According to vdW-DF3-opt1, W$_2$B (ditungsten boride) [I4/mcm] has a density of states within about 0.4 eV of the Fermi energy of 0.556 states/eV per atom.